Calculated properties

compound, space group, system, theory, remark, result
HfZrSe2Te2, P2/m, -, r²SCAN, doubtful: it includes the strain energy of another functional's geometry, E_form -1.28 eV atom⁻¹
potassium hexafluorobromate (KBrF6), "R-3, No. 148", "(11-20) surface plane, 11.3 Å thin film", LDA, -, calculated band gap E_g 3.64 eV
Y2TaNbO8, P1, -, SevenNet-0 (machine-learned potential), -, volume 12.4 Å³/atom
Sb2Te3, Pnma, "sheet, 2 layers", PBEsol+D3, doubtful, electron effective mass 0.15 m0